Simulation summary

compound & space group & theory & result \\
\hline
Fe3Pd6Al & P21/m & r²SCAN & mean Bader effective charge Q_B of Fe 0.66 e; mean Bader effective charge Q_B of Pd -0.63 e; mean Bader effective charge Q_B of Al 1.82 e \\
YbSc3(BO3)4 & P-1 & r²SCAN & mean Bader effective charge Q_B of Yb 2.25 e; mean Bader effective charge Q_B of Sc 2.19 e; mean Bader effective charge Q_B of B 2.42 e; mean Bader effective charge Q_B of O -1.54 e \\
Mg6ZnGa2 & Immm & r²SCAN & mean Bader effective charge Q_B of Mg 1.41 e; mean Bader effective charge Q_B of Zn -2.69 e; mean Bader effective charge Q_B of Ga -2.90 e \\
Ti4RhPd3 & P4/mmm & r²SCAN & mean Bader effective charge Q_B of Ti 1.30 e; mean Bader effective charge Q_B of Rh -1.45 e; mean Bader effective charge Q_B of Pd -1.25 e \\
TiFe6Ga6 & Immm & r²SCAN & mean Bader effective charge Q_B of Ti 1.34 e; mean Bader effective charge Q_B of Fe -0.06 e; mean Bader effective charge Q_B of Ga -0.17 e \\
Si2N3H & Cmc2_1 & r²SCAN & mean Bader effective charge Q_B of Si 3.21 e; mean Bader effective charge Q_B of N -2.28 e; mean Bader effective charge Q_B of H 0.42 e \\
Ag2BeSiS4 & I-4 & r²SCAN & mean Bader effective charge Q_B of Ag 0.46 e; mean Bader effective charge Q_B of Be 1.68 e; mean Bader effective charge Q_B of Si 2.68 e; mean Bader effective charge Q_B of S -1.32 e \\
i-MAX Zr2Cr4Al3C3 & - & r²SCAN & mean Bader effective charge Q_B of Zr 1.65 e; mean Bader effective charge Q_B of Cr 0.64 e; mean Bader effective charge Q_B of Al -0.26 e; mean Bader effective charge Q_B of C -1.70 e \\
Sn2O(SO4) & P-421c & r²SCAN & mean Bader effective charge Q_B of Sn 1.49 e; mean Bader effective charge Q_B of S 4.06 e; mean Bader effective charge Q_B of O -1.41 e \\
AgC2N3 & Pnma & r2SCAN+rVV10 & mean Bader effective charge Q_B of Ag 0.69 e; mean Bader effective charge Q_B of C 1.82 e; mean Bader effective charge Q_B of N -1.44 e \\
LaSnO & P4/nmm & r²SCAN & mean Bader effective charge Q_B of La 1.94 e; mean Bader effective charge Q_B of Sn -0.58 e; mean Bader effective charge Q_B of O -1.36 e \\
La2Ni2Ga & Immm & r²SCAN & mean Bader effective charge Q_B of La 1.18 e; mean Bader effective charge Q_B of Ni -0.83 e; mean Bader effective charge Q_B of Ga -0.70 e \\
Ca2Mg3Ga2 & C2/m & r²SCAN & mean Bader effective charge Q_B of Ca 1.32 e; mean Bader effective charge Q_B of Mg 0.76 e; mean Bader effective charge Q_B of Ga -2.46 e \\
Tb4Rh7Sb6 & Im-3m & r²SCAN & mean Bader effective charge Q_B of Tb 1.63 e; mean Bader effective charge Q_B of Rh -0.74 e; mean Bader effective charge Q_B of Sb -0.22 e \\
Tl3Y(PO4)2 & P-3m1 & r²SCAN & mean Bader effective charge Q_B of Tl 0.81 e; mean Bader effective charge Q_B of Y 2.36 e; mean Bader effective charge Q_B of P 3.87 e; mean Bader effective charge Q_B of O -1.56 e \\
Ag2CdSnS4 & I-42m & r2SCAN+rVV10 & mean Bader effective charge Q_B of Ag 0.43 e; mean Bader effective charge Q_B of Cd 0.94 e; mean Bader effective charge Q_B of Sn 1.59 e; mean Bader effective charge Q_B of S -0.85 e \\
TiO(SO4) & C2/c & r²SCAN & mean Bader effective charge Q_B of Ti 2.40 e; mean Bader effective charge Q_B of S 4.14 e; mean Bader effective charge Q_B of O -1.31 e \\
La2CoNi2 & Immm & r²SCAN & mean Bader effective charge Q_B of La 1.13 e; mean Bader effective charge Q_B of Co -0.53 e; mean Bader effective charge Q_B of Ni -0.86 e \\
NaVSe2 & R-3m & r²SCAN & mean Bader effective charge Q_B of Na 0.85 e; mean Bader effective charge Q_B of V 1.44 e; mean Bader effective charge Q_B of Se -1.14 e \\
Zr2NiSi & Amm2 & r²SCAN & mean Bader effective charge Q_B of Zr 1.45 e; mean Bader effective charge Q_B of Ni -1.44 e; mean Bader effective charge Q_B of Si -1.46 e \\
MnV2O4 & I4_1/a & r2SCAN+U & mean Bader effective charge Q_B of Mn 1.50 e; mean Bader effective charge Q_B of V 1.93 e; mean Bader effective charge Q_B of O -1.34 e \\
Ba2IrO4 & I4_1/acd & r²SCAN & mean Bader effective charge Q_B of Ba 1.55 e; mean Bader effective charge Q_B of Ir 1.71 e; mean Bader effective charge Q_B of O -1.20 e \\
SrCaAg2F6 & P2_1/c & r²SCAN & mean Bader effective charge Q_B of Ag 0.76 e; mean Bader effective charge Q_B of Sr 1.71 e; mean Bader effective charge Q_B of Ca 1.67 e; mean Bader effective charge Q_B of F -0.82 e \\
Li2SrHfCl8 & P-1 & r2SCAN+rVV10 & mean Bader effective charge Q_B of Li 0.90 e; mean Bader effective charge Q_B of Sr 1.65 e; mean Bader effective charge Q_B of Hf 2.51 e; mean Bader effective charge Q_B of Cl -0.75 e \\
Rb3LiPb4 & Cmcm & r²SCAN & mean Bader effective charge Q_B of Rb 0.73 e; mean Bader effective charge Q_B of Li 0.86 e; mean Bader effective charge Q_B of Pb -0.76 e \\
Ca5P4 & Cmce & r²SCAN & mean Bader effective charge Q_B of Ca 1.41 e; mean Bader effective charge Q_B of P -1.76 e \\
NbV2O6 & P1 & r2SCAN+U & mean Bader effective charge Q_B of Nb 2.82 e; mean Bader effective charge Q_B of V 2.10 e; mean Bader effective charge Q_B of O -1.17 e \\
HfMo5 & Cmmm & r²SCAN & mean Bader effective charge Q_B of Hf 1.12 e; mean Bader effective charge Q_B of Mo -0.22 e \\
Cu3FeCmTi3O12 & R-3 & r2SCAN+U & mean Bader effective charge Q_B of Cu 1.22 e; mean Bader effective charge Q_B of Fe 1.95 e; average Bader charge of Cm 2.13 e; mean Bader effective charge Q_B of Ti 2.39 e; mean Bader effective charge Q_B of O -1.24 e \\
C11H11NO3S2 & P-1 & r2SCAN+rVV10 & mean Bader effective charge Q_B of C 0.03 e; mean Bader effective charge Q_B of H 0.09 e; mean Bader effective charge Q_B of O -0.73 e; mean Bader effective charge Q_B of N 0.35 e; mean Bader effective charge Q_B of S 0.23 e \\
Sc3Mg2Ni2 & Cmmm & r²SCAN & mean Bader effective charge Q_B of Sc 1.19 e; mean Bader effective charge Q_B of Mg -0.14 e; mean Bader effective charge Q_B of Ni -1.65 e \\
Y11Co4Al9 & Cmmm & r²SCAN & mean Bader effective charge Q_B of Y 1.40 e; mean Bader effective charge Q_B of Co -1.57 e; mean Bader effective charge Q_B of Al -1.02 e \\